Within DFT-r2SCAN, BiCrPoO6 in P-31c is found to have a sizes of spin moments (with spin-orbit coupling, Cr) of 2.07 μB. Within DFT-r2SCAN, ZrPuCuS4 in Imma is found to have a sizes of spin moments (with spin-orbit coupling, Pu) of 4.38 μB and a net spin moment (with spin-orbit coupling) of 4.81 μB per formula unit. VTi6Te2 in P-62m was studied in DFT-r2SCAN, where its sizes of spin moments (with spin-orbit coupling, V) equals 0.83 μB and its net spin moment (with spin-orbit coupling) equals 3.03 μB per formula unit. PuPbCsI6 in P312 was studied in r²SCAN+rVV10, where its sizes of spin moments (with spin-orbit coupling, Pu) equals 4.76 μB and its net spin moment (with spin-orbit coupling) equals 4.87 μB per formula unit. Within r²SCAN+U, Pu4Al4O11 in Pm is found to have a sizes of spin moments (with spin-orbit coupling, Pu) of 4.38 μB. ReK2I2Br4 in C2/m was studied in r²SCAN+rVV10, where its sizes of spin moments (with spin-orbit coupling, Re) equals 1.92 μB. Within r²SCAN+rVV10, NbTe2 in Fmm2 is found to have a sizes of spin moments (with spin-orbit coupling, Nb) of 0.60 μB and a net spin moment (with spin-orbit coupling) of 0.86 μB per formula unit. alpha-MnTe was studied in r²SCAN+rVV10, where its sizes of spin moments (with spin-orbit coupling, Mn) equals 4.35 μB.